Calculated properties

C49 titanium disilicide (Cmcm), +2% biaxial strain parallel to (100), zero out-of-plane strain by HSE06 => DOS near EF (about ±0.2 eV) 0.194 states/eV per atom, ΔE vs. the undeformed cell 11.51 meV atom⁻¹, average in-plane stress (tensile positive) 6.310 GPa
tetragonal Ba₂EuCaMg₂ (I4/mmm) by PBEsol (remark: not the ground state) => lowest zone-center optical phonon frequency (negative if imaginary) 42.17 cm⁻¹
tetragonal Ce₂Mn₂SiGe (P4mm) by SOGGA11 => DOS near EF (about ±0.4 eV) 1.851 states/eV per atom, alloy formation enthalpy from the P4/nmm parent compounds CeMnSi and CeMnGe 1.571 meV atom⁻¹
cubic dititanium carbide by r²SCAN => ρ 4.457 g cm⁻³, mean nearest-neighbour distance 2.105 angstrom, lattice constant a 8.628 angstrom, ⟨d⟩ from the Ti site to its 3 NNs 2.105 angstrom [expt.: a = 8.6 Å (ordered carbon vacancies, 33 at.% C)]